crystal & symmetry & system & theory & remark & result \\
\hline
C8Nb3Sc6 & P-1 & He_i & r2SCAN meta-GGA & - & binding energy of one added He atom -0.84 eV; volume that one added He atom takes up 2.6 Å³; change of the cell's net moment with one He atom added -0.91 μB \\
nickel triphosphide & Im-3 & He_i & r2SCAN meta-GGA & - & binding energy of one added He atom -0.16 eV; volume that one added He atom takes up 0.8 Å³; change of the cell's net moment with one He atom added 0.00 μB \\
Hf2Lu2N & P-3m1 & He_i & r2SCAN meta-GGA & - & binding energy of one added He atom -2.07 eV; volume that one added He atom takes up 6.7 Å³; change of the cell's net moment with one He atom added -0.64 μB \\
ordered NiGe0.75Si0.25 & P2_1/m & He_i & r2SCAN meta-GGA & - & binding energy of one added He atom -3.32 eV; volume that one added He atom takes up 7.7 Å³; change of the cell's net moment with one He atom added 0.00 μB \\
Hf4Mg2N & P-3m1 & He_i & r2SCAN meta-GGA & in a cell of 21 atoms & binding energy of one added He atom -2.00 eV; volume that one added He atom takes up 6.4 Å³ \\
YV6S8 & P2/m & interstitial He & r2SCAN meta-GGA & - & binding energy of one added He atom -0.41 eV; volume that one added He atom takes up 4.1 Å³; change of the cell's net moment with one He atom added 0.00 μB \\
La2LuS10Zr4 & Cmcm & He_i & r2SCAN meta-GGA & - & binding energy of one added He atom -1.08 eV; volume that one added He atom takes up 4.9 Å³; change of the cell's net moment with one He atom added 0.00 μB \\
Ba2O5Sc2 & Cmmm & He_i & r2SCAN meta-GGA & - & binding energy of one added He atom -0.46 eV; volume that one added He atom takes up 2.5 Å³; change of the cell's net moment with one He atom added 0.00 μB \\
RbAlTaO3F3 & Ima2 & interstitial He & r2SCAN meta-GGA & in a cell of 18 atoms & binding energy of one added He atom -0.26 eV; volume that one added He atom takes up 3.4 Å³ \\
Mn3N4W & Pmn2_1 & He_i & r2SCAN meta-GGA & - & binding energy of one added He atom -1.36 eV; volume that one added He atom takes up 4.5 Å³; change of the cell's net moment with one He atom added 0.00 μB \\
LaRu2AsN & Cmcm & interstitial He & r2SCAN meta-GGA & - & binding energy of one added He atom -2.18 eV; volume that one added He atom takes up 5.4 Å³; change of the cell's net moment with one He atom added 0.00 μB \\
BiC8Hf4Sc6 & P2_1/m & He_i & r2SCAN meta-GGA & - & binding energy of one added He atom -0.37 eV; volume that one added He atom takes up 15.8 Å³; change of the cell's net moment with one He atom added 0.00 μB \\
Hf5N10Sc2Ti2 & C2/m & He_i & r2SCAN meta-GGA & in a cell of 38 atoms & binding energy of one added He atom -0.89 eV; volume that one added He atom takes up 2.0 Å³ \\
OsSc2 & Fd-3m & He_i & r2SCAN meta-GGA & - & binding energy of one added He atom -1.27 eV; volume that one added He atom takes up 5.1 Å³; change of the cell's net moment with one He atom added -1.27 μB \\
Ni3P-type GeTa3 & - & He_i & r2SCAN meta-GGA & in a cell of 16 atoms & binding energy of one added He atom -3.52 eV; volume that one added He atom takes up 4.1 Å³ \\
CaNb2O4 & Pnma & He_i & r2SCAN meta-GGA & - & binding energy of one added He atom -1.59 eV; volume that one added He atom takes up 11.0 Å³; change of the cell's net moment with one He atom added 1.86 μB \\